Calculated properties

Within DFT-HSE06, a N interstitial defect (N_{i}) in ordered Hf0.5Zr0.5O2 [Pc] (overall spin moment 0 μB when the defect charge is +1, 1 μB when it is 0) (remark: such values missed their lab check) is found to have a Franck–Condon shift d_FC in charge state +1, from the geometry of charge state 0 of 1.77 eV.
Within rev-vdW-DF2//r²SCAN+rVV10, the reaction Al(OH)3* → Al vacancy + Al(OH)3(g) at a top Al atom (originally bonded to 3 F and 3 O) on fluorinated α-Al2O3(0001), with 10.2 F per nm² (in a rebuilt form of the surface, 1.37 nm² cell) (remark: not checked against measurements; a state may be metastable; the surface has many rebuilt forms, and lower ones may exist) is found to have an etch product desorption energy of 5.60 eV.
Within r²SCAN+rVV10, the band of the C-O stretch of O bonded to C and two Mo (the 3rd highest in wavenumber of 3 such; one mode per cell) at the reacting site after the step Ru(dmbd)(CO)3 → Ru(dmbd)(CO)2* + CO* (dmbd = 2,3-dimethylbutadiene) on bare Mo(110) (1.1 nm² cell) (remark: such values missed their lab check in r2SCAN+rVV10; the product may have lower forms) is found to have a harmonic vibrational frequency of 1111 cm⁻¹ and an ω_harm (D in place of H) of 1110 cm⁻¹.
A complex of Si at the Hf position and W at the Hf position (Si_{Hf}–W_{Hf}) in monoclinic hafnium dioxide (spin-polarized, total moment 1 μB at charge state +1 and 2 μB at charge state 0, not the lowest-energy structure but a metastable one at charge state 0) was studied in DFT-HSE06 (remark: the host also self-traps holes; such barriers missed their lab check, and real ones can be far lower), where its Marcus-theory energy barrier to hole capture, initial charge 0 equals 2.33 eV.
Within HSE06 on r²SCAN geometries, an ordered alloy with tellurium at a site fraction x = 1/8 on the phosphorus sublattice of indium(III) phosphide [F-43m] (neutral In8P7Te supercell, space group F-43m, uniaxial tension along [111], all other stress components relaxed) (remark: not checked against measurements; earlier instabilities weren't tested) is found to have an ideal tensile strength estimated at the r2SCAN peak strain of 9.78 GPa.
Within binary-encounter-Bethe (BEB) theory on G0W0 levels//ωB97X-D3(BJ), gaseous SiF2(NCO) (name: difluoro(isocyanato)silicon) (remark: this method missed its lab check) is found to have a peak total electron-impact ionisation cross-section of 9.11 Å².
An O atom (bonded to 2 In and 2 Zn; to 2 In and 1 Zn without the defect; 2.63 Å from the defect) at an O vacancy holding one H (charge -1; as H on metal; the missing O was bonded to 2 In and 2 Zn; nearest metals Zn at 1.7 Å, In at 2.2 Å, Zn at 2.3 Å, In at 2.6 Å and Zn at 3.7 Å) in amorphous indium gallium zinc oxide with an atomic ratio of In:Ga:Zn = 3:1:1 was studied in LAK on r²SCAN geometries (remark: such values missed their lab check; a learned potential made the glass; it may ionize in a larger cell; metals trap two of the electrons, and in HSE06 such forms are almost never as stable as charge +1), where its electric quadrupole coupling constant C_Q of the O-17 nucleus equals 2.54 MHz.
Within r²SCAN on r²SCAN+rVV10 geometries, a free-standing (011) slab of polar orthorhombic (Pca21) ZrO2 with 8 cation layers (c as the polar axis, uptake of 3 H2O per surface plus transfer of 1 H⁺ from the positive to the negative surface, cell area 38 Å²) (remark: not checked against measurements; the bare film is only metastable) is found to have a cumulative H2O adsorption energy per cell on the initially bare film (negative if energetically favoured) of -8.788 eV.
Mn on Ga's site next to O on N's site in wurtzite GaN [P63mc] (charge +1, spin 2, about Cs symmetry, nucleus: Ga with 4 N at 1.94 to 1.98 Å, 3.13 Å from the atom with the most spin, mean of 2 alike) was studied in DD-PBE0 on HSE06 geometries, where its C_Q(⁶⁹Ga) equals 10.4 MHz and its local spin population from Voronoi analysis equals 0.003 electrons.
Within DFT-r2SCAN, a complex of a substitutional Ga dopant and a Cr interstitial defect (Ga_{Si}–Cr_{i}) in elemental silicon (lowest-energy configuration for each charge state) is found to have a lowest eigenvalue of the elastic dipole tensor in charge state 0 (positive for lattice expansion) of 5.5 eV, a P_2 (q = 0), elastic dipole tensor eigenvalue with P_1 ≤ P_2 ≤ P_3 (positive for expansion) of 5.5 eV and a P_1 in the 0 charge state (elastic dipole principal values ordered P_1 ≥ P_2 ≥ P_3, positive for dilatation of the crystal) of 6.1 eV.
Cu on La's site in hexagonal La2O3 [P-3m1] (charge -1, spin 1/2, about Cs symmetry) was studied in PBEsol on HSE06 geometries, where its net spin magnetization summed over all Cu sites equals 0.52 electrons, its net spin magnetization summed over all La sites equals 0.02 electrons and its net spin magnetization summed over all O sites equals 0.46 electrons.
Within r²SCAN + defect scattering theory, the reconfigured defect derived from N substituting for Zr in hexagonal Al3Zr4 [P6/mmm] (initial configuration on zirconium site 2e) (remark: not checked against measurements; a host atom left its site as it relaxed; it's magnetic in only some functionals) is found to have a Δρ_0,avg/c in the dilute limit of 49.5 μΩ cm per at.%, a dρ_0,a/dc (c → 0) of 55.8 μΩ cm per at.% and a c-axis residual resistivity per atomic percent in the dilute limit of 37.0 μΩ cm per at.%.